First-principles data

Formula	Symmetry	Method	Remark	Result
Cs3ErY2S6	C2/m	r²SCAN+rVV10	-	formation energy -2.2 eV per atom
AuBr2Cl	P21/c	r²SCAN+rVV10	-	energy above hull 8 meV/atom; cohesive energy 2.28 eV/atom; density 5.59 g/cm³; formation energy with spin-orbit coupling -0.264 eV/atom
monoclinic AgO2Pd	C2/m	r²SCAN	-	mean Bader basin volume (Ag) 19.4 Å³; mean Bader basin volume (Pd) 13.0 Å³; mean Bader basin volume (O) 11.0 Å³
trigonal Hf2MnO9Sr3	P-3m1	r²SCAN+U	-	quadrupole coupling size (Hf) 138 MHz; highest NQR line (Hf) 29.5 MHz
NaPdPSe4	I4/mcm	r²SCAN+rVV10	-	electrons per atom (filled shells, Pd 4d) 9.0; band centre from the valence band top (filled shells, Pd 4d) -2.37 eV; electrons per atom (filled shells, P 3p) 2.9; electrons per atom (filled shells, Se 4p) 4.5; band centre from the valence band top (filled shells, Se 4p) -2.91 eV
tetragonal Ag3Al4Ba2Ge	P-4m2	r²SCAN	-	mean Bader basin volume (Ba) 26.4 Å³; mean Bader basin volume (Ag) 29.1 Å³; mean Bader basin volume (Al) 16.2 Å³; mean Bader basin volume (Ge) 29.0 Å³
tetragonal As4Ca2CuPd3	P-4m2	r²SCAN	metallic, and in good metals electrons carry most of the heat	bulk over shear modulus 4.36; longitudinal sound speed 4.35 km/s; transverse sound speed 1.82 km/s; mean sound speed 2.06 km/s; Debye temperature 231 K; minimum lattice thermal conductivity 0.63 W/(m K)
orthorhombic PdRuV	Cmc2_1	r²SCAN	-	interband ε2 (0.5 eV) 88; interband ε2 (0.75 eV) 63; interband ε2 (1 eV) 55; interband ε2 (1.25 eV) 54; interband ε2 (1.5 eV) 49; interband ε2 (2 eV) 38